Al-doped polar orthorhombic ZrO2 (Pca2₁) with Al on 12.5% of cation sites and charge-compensating vacancies on 3.12% of O sites, (111) film at 0% biaxial strain, one quasi-random Zr28Al4O62 cell; r2SCAN+rVV10 (remark: the polar phase is strongly distorted); volume/cation 33.34 Å^3; mean anion polar displacement (fluorite reference) 0.170 Å; in-plane film stress, averaged over the two in-plane directions (tensile > 0) -0.2 GPa
amorphous In-Ga-O with In:Ga = 1:1, O atom (bonded to 3 In and 1 Ga; 3.16 Å from the defect) at an O vacancy (charge +2; the missing O was bonded to 2 In and 1 Ga; nearest metals In at 2.3 Å, In at 2.4 Å, Ga at 3.3 Å, In at 3.4 Å and In at 3.6 Å); r2SCAN (remark: not checked against measurements; a learned potential made the glass; without the cell's charged background, about 0.2 eV higher per unit of positive charge; with the core hole its sign may differ); O 1s XPS binding energy shift (initial-state approximation) referenced to the mean of all O sites in the defect-free film 0.65 eV; initial-state O 1s core-level binding energy shift relative to the same atom in the defect-free structure 0.02 eV
(101) surface of α-cristobalite SiO2 with 4.9 Q³ silanols per nm², reaction La-O-H* + Sn(NMe2)4 → La-O-Sn(NMe2)3* + HNMe2 (next cycle's ligand exchange; following O-H* + LaCp3 → O-La(C5H5)2* + CpH and then O-La(C5H5)2* + H2O → O-La(C5H5)(OH)* + CpH and then O-La(C5H5)(OH)* + H2O → O-La(OH)2* + CpH; the grafted La is bonded to two O and two OH of the surface), 1.63 nm² cell; RPBE//r2SCAN+rVV10 (remark: r2SCAN+rVV10 missed its lab check on barriers; the reference surface relaxed to a lower form; the starting fragment isn't quite the equation's); E(TS) − E(adsorbed reactants) -0.11 eV; barrier height measured from the separated reactants 0.08 eV; reverse energy barrier from the product state before desorption 0.20 eV; overall activation energy (maximum energy increase from any state to any later state, including desorption) 0.19 eV
W(110) (clean surface), O atom (bonded to C and Si, and to W of the surface; one of 2 alike) of intact adsorbed Si(OEt)4, coverage 0.88 per nm²; r2SCAN on r2SCAN+rVV10 geometries (remark: partly dissociated, with a bond stretched by over 18%; at best metastable, as a reacted form is lower); ground-state Bader charge of O -1.36 e; Q_Bader of O (final state, incl. core-hole charge) -0.83 e; Bader electron gain ΔN of the adsorbate in response to core ionization (overestimates the transferred charge) 0.58; highest minus lowest initial-state O 1s core-level shift (CLS) among like atoms 0.21 eV
the reaction CH3NCCH* → CH3N* + CHC* on Sc/Si-terminated ScSi(010) (axes c < a < b); harmonic transition-state theory on RPBE//rev-vdW-DF2; log10(kf/s⁻¹) at 200 °C -1.9; log10(kf/s⁻¹) at 300 °C 0.7; log10(kf/s⁻¹) at 400 °C 2.6; log10 of the reverse rate constant in s⁻¹ at 300 °C, per site at unit coverages 7.7
a-InGaZnO4 surface with an areal OH density of 6.9 × 10¹⁴ cm⁻², reaction O-H* + GaEt3 → O-GaEt2* + C2H6 (first ligand exchange), 1.16 nm² cell; r2SCAN+rVV10 (remark: this method missed its lab check on barriers; one patch of a glass that a learned potential made); E(TS) − E(adsorbed reactants) 0.61 eV; barrier height measured from the separated reactants -0.98 eV; reverse energy barrier from the product state before desorption 1.69 eV; overall activation energy (maximum energy increase from any state to any later state, including desorption) 0.61 eV
Ge dangling bond backed by two Si and one Ge near the interface of SiO2 on relaxed Si0.5Ge0.5(001), 0.5 Å into the Si0.5Ge0.5 from interface 2, total charge -1, reaction: Ge-H → H in one of that atom's back bonds; r2SCAN (remark: one path at one site in one model; the products have a lower arrangement; only H's modes are counted; the same calculation in HSE06 missed its lab check); zero-point energy correction to the forward activation energy, with hydrogen -0.056 eV; ZPE correction to the forward barrier (D) -0.039 eV; ΔE_ZPE,rev (H) -0.009 eV; ZPE(transition state) − ZPE(final state) for deuterium -0.006 eV; change in reaction energy due to zero-point energy, for hydrogen -0.047 eV; ZPE correction to the reaction energy (D) -0.033 eV
Pt(111) (clean surface), O atom (in C12H9Co2O6; bonded to C; O-C 1.14 Å; one of 2 alike) of reacted dicobalt hexacarbonyl tert-butylacetylene (split into C12H9Co2O6 (on Pt) and H (on Pt)), coverage 0.94 per nm²; r2SCAN on r2SCAN+rVV10 geometries (remark: other products may be lower; a charge-transfer final state, so the main line may lie higher); Q_Bader of O (final state, incl. core-hole charge) -0.69 e; Bader electron gain ΔN of the adsorbate in response to core ionization (overestimates the transferred charge) 0.94
AlN (aluminum nitride), magnesium–hydrogen defect pair (Mg_Al–H_i), net spin 0 μB at charge 0 and 1 μB at charge -1, in a metastable form at charge -1; r2SCAN (remark: one charge is never the lowest (negative U); this method missed its lab check); (-1/0) acceptor level above the valence band 4.42 eV; (-1/0) acceptor level below the conduction band 0.48 eV
gaseous SiMe2(OH), name: hydroxodimethylsilicon; G0W0@ωB97X-D3(BJ)//ωB97X-D3(BJ) (remark: not checked against measurements); binding energy of occupied level 7, counted from the highest, with levels of like energy grouped 14.0 eV; binding energy of occupied level 8, counted from the highest, with levels of like energy grouped 14.1 eV; binding energy of occupied level 9, counted from the highest, with levels of like energy grouped 14.6 eV; binding energy of occupied level 10, counted from the highest, with levels of like energy grouped 14.7 eV; binding energy of occupied level 11, counted from the highest, with levels of like energy grouped 15.2 eV; binding energy of occupied level 12, counted from the highest, with levels of like energy grouped 18.2 eV
gas-phase insertion TaH3Cp2 + GeH2 → TaH2(GeH3)Cp2; r2SCAN-D4//ωB97X-D3(BJ) (remark: the same calculation in ωB97M-V missed its lab check on transition metals' reaction enthalpies); ΔrH(298 K) -223.1 kJ mol⁻¹
bond-breaking step CH3CH2I* → CH3CHI* + hydrogen adatom on rhodium (111) with a preadsorbed CH2CHCH2 density of 3.0 nm⁻², 1.01 nm² cell; harmonic transition-state theory on optB88-vdW//rev-vdW-DF2 (remark: the same calculation in rev-vdW-DF2 missed its lab check on clean surfaces' barriers; the barrier may be too high, as the path starts above the reactants' lowest state); log10(kf/s⁻¹) at 200 °C 2.1; log10(kf/s⁻¹) at 300 °C 3.9; log10(kf/s⁻¹) at 400 °C 5.1
amorphous In-Ga-Zn oxide (In:Ga:Zn = 1:4:1), O atom (bonded to 3 Ga; 3.66 Å from the defect) at an O vacancy holding two H (charge +2; as one H on metal and a hydroxyl; the missing O was bonded to 3 Ga and 1 Zn; nearest metals Ga at 1.8 Å, Ga at 2.0 Å, Ga at 2.4 Å, Zn at 2.7 Å and Ga at 3.5 Å); r2SCAN (remark: such values missed their lab check; a learned potential made the glass); ¹⁷O quadrupolar coupling constant C_Q 4.77 MHz; quadrupolar asymmetry parameter ηQ 0.76
sapphire (alumina), fluorine–fluorine defect pair (F_O–F_O), charge +1, spin 1/2, about C2 symmetry, nucleus: O with 4 Al at 1.85 to 2.00 Å, 3.64 Å from the atom with the most spin; DD-PBE0 on HSE06 geometries (remark: this charge is never the stable one); isotropic hyperfine interaction with the oxygen-17 nucleus -12.5 MHz; ¹⁷O anisotropic hfi parameter (A∥ − a)/2 -1.28 MHz; ¹⁷O NQCC 2.63 MHz; net spin within the atom's Voronoi cell 0.013 electrons
silicon (100) surface in the 2×1 reconstruction with one hydrogen atom bonded to each dimer atom, O atom (in C6H14O3V; bonded to V) of the adsorbed product of the step Si-H* + VO(OiPr)3 → Si-VO(OiPr)2* + iPrOH, coverage 0.85 per nm²; r2SCAN ΔSCF on r2SCAN+rVV10 geometries (remark: not checked against measurements; the product may have lower forms; less sure, as electrons probably drifted into a level that the hole pulls down); core-level O 1s binding-energy shift (relative to O bonded to V in gaseous VO(OiPr)3) -1.32 eV; final-state (screening) part of the O 1s shift (relative to O bonded to V in gaseous VO(OiPr)3) -1.79 eV
reaction Mo(CH2CHCH2)Cp(CO)2* → MoCp(CO)2* + CH2CHCH2* on Mo(321); rev-vdW-DF2 (remark: DFT didn't follow the whole path); breaking Mo-C bond distance at the TS 2.42 Å; absolute value of the transition-state imaginary frequency, frozen slab 295 1/cm; total net Bader charge of the adsorbed species in the TS geometry -3.37 e; change in forward activation energy on including zero-point energy -0.07 eV
Cl-doped 2H-MoS2 (P63/mmc) with 1% of S sites substituted (3.7×10²⁰ cm⁻³), bulk layered crystal, periodic array of neutral dopants, at the undoped r2SCAN+rVV10 lattice, site symmetry m, no spin-orbit coupling; r2SCAN on r2SCAN+rVV10 geometries (remark: not checked against measurements; another form is close in energy, and other methods may prefer it); shift of the lowest majority-spin component of the split CBM relative to the undoped CBM -0.032 eV; spectral weight of the lowest level arising from conduction-band-edge splitting in the majority-spin channel 51 %; shift of the second-lowest majority-spin component of the split CBM relative to the undoped CBM 0.015 eV; spectral weight of the second-lowest level into which the conduction band edge splits, majority spin 34 %
hexagonal lanthanum oxide, titanium-for-lanthanum substitution (Ti_La), charge -1, atom: Ti with 4 O at 1.94 to 2.02 Å, part of the defect; HSE06 ΔSCF on r2SCAN geometries (remark: such values missed their lab check, which had only other elements; the ground state's spin is unsure); Ti 2p XPS chemical shift vs. Ti on the La site (q = +1) -3.33 eV
step C2H5* → CH3* + CH2* on the (001) surface of η2-CuAl (b < c < a) with Al/Cu termination; harmonic transition-state theory on optB88-vdW//rev-vdW-DF2 (remark: the same calculation in rev-vdW-DF2 missed its lab check on barriers); log10(kf/s⁻¹) at 200 °C -11.4; log10(kf/s⁻¹) at 300 °C -7.2; log10(kf/s⁻¹) at 400 °C -4.2; log10 of the reverse rate constant in s⁻¹ at 300 °C, per site at unit coverages -8.8
amorphous In-Ga oxide (In:Ga = 1:2), O atom (bonded to 1 In and 2 Ga; 3.44 Å from the defect) at an O vacancy (charge 0; the missing O was bonded to 2 In and 1 Ga; nearest metals In at 1.6 Å, Ga at 1.8 Å, In at 2.7 Å, Ga at 3.0 Å and Ga at 3.3 Å); LAK on r2SCAN geometries (remark: such values missed their lab check; a learned potential made the glass); ¹⁷O quadrupolar coupling constant C_Q 5.10 MHz
bare Ta(110), ordered monolayer of the carboxylic acid C13H23F3O2 (R-COOH → RCOO* + ½ H2, R = 12,12,12-trifluorododecyl), 3.72 molecules per nm², 2 per cell; rev-vdW-DF2 (remark: a carboxylate has bent over, and binds through its carbon too); tail gauche bond count 0 per cell; average number of molecule–surface bonds 7.5 per molecule; mean molecule–substrate oxygen–tantalum bond distance 2.18 Å; mean molecule–substrate carbon–tantalum bond distance 2.54 Å
conversion of [VO2(C3H4O4)(H2O)3]⁺ plus C3H4O4 to [VO(C3H3O4)(C3H4O4)(OH)]⁺ plus 3 H2O in aqueous medium, ligand, in any protonation state: malonate; ωB97M-V/C-PCM//B3LYP-D4 with no outer waters (remark: not checked against measurements, and ωB97M-V/SMD's mean absolute error on binding constants is 9.3 log units); common logarithm of the reaction equilibrium constant at 25 °C -1.3
the gas-phase oxidative addition Ru(CH3)Cp(CO) + H2O → RuH(CH3)Cp(OH)(CO); r2SCAN-D4//ωB97X-D3(BJ) (remark: the same calculation in ωB97M-V missed its lab check on transition metals' reaction enthalpies; the path may end in a higher isomer of the product); ΔrH(298 K) -13.0 kJ mol⁻¹
Mn(SiH3)(CO)4⁻ + CO channel of dissociative attachment to Mn(SiH3)(CO)5 in the gas phase; r2SCAN-D4//ωB97X-D3(BJ) (remark: not checked against measurements); thermochemical threshold at 0 K -0.77 eV